Task: estimate the r2SCAN result for Al at the coincidence interface of Rh(111) with O-terminated α-quartz SiO2(0001) (one solute atom per 0.81 nm², matched at 13:4 surface cells, rotated by 13.9°, SiO2 strained by -1.5% and -1.5%) (remark: not checked against measurements; an idealized interface, with no sites tried inside the SiO2; a lower, rearranged form isn't counted; the host has moments that may be an artifact; the fracture surfaces are metastable; the bare oxygen-rich face may have a lower form).
Answer: surface segregation energy, substitutional solute in bulk Rh to the Rh fracture surface, negative if bound -0.32 eV

Q: What does ωB97M-V/SMD//B3LYP-D4 give for the aqueous cleavage of the Ta-O bond of TaO(OH)2-OTaO(OH)2 (a cluster model of Ta2O5) by H2O2 (keeping its O-O bond) (3 further explicit waters, etchant at 1 mol/L, a path on which the metal first binds the new group) (remark: this method missed its lab check; includes the metal's uptake of water; the metal may hold too few waters; forms with a further bridge, which can be much lower, were left out)?
A: The electronic energy of the third intermediate relative to the separated reactants (with the bond whole and a new group other than water on the metal) is -173.8 kJ/mol, the electronic energy of the fourth transition state relative to the separated reactants (2 H transfers) is -112.3 kJ/mol, the electronic energy of the fourth intermediate relative to the separated reactants (with the bond whole and a new group other than water on the metal) is -172.3 kJ/mol, the electronic energy of TS5 (Ta–O bond cleavage) relative to the separated reactants is -105.7 kJ/mol and the ΔE_elec of the product complex vs. separated reactants is -128.3 kJ/mol.

Task: estimate the optB88-vdW//rev-vdW-DF2 result for Ir(CH₃C(O)CC(CH₃)O)(C₂H₄)₂(ads) on Ir(111) (remark: the same calculation in rev-vdW-DF2 missed its lab check; some starts fell apart, so it may be short-lived).
Answer: formation energy ΔEf with respect to solid iridium and gaseous CH₄, H₂O and H₂ 7.90 eV

Task: estimate the r2SCAN result for an O atom (bonded to 1 In and 2 Ga; 2.53 Å from the defect) at interstitial H (charge +1; as a hydroxyl; nearest metals Zn at 2.3 Å, Zn at 2.4 Å, In at 2.5 Å, Ga at 2.7 Å and Ga at 3.4 Å) in a-InGaZnO₄ at a low density of 5.53 g/cm³ (remark: not checked against measurements; a learned potential made the glass; without the cell's charged background, about 0.2 eV higher per unit of positive charge; with the core hole its sign may differ).
Answer: O 1s XPS binding energy shift (initial-state approximation) referenced to the mean of all O sites in the defect-free film 0.01 eV and initial-state O 1s core-level shift (CLS) from the same atom's binding energy in the pristine structure 0.14 eV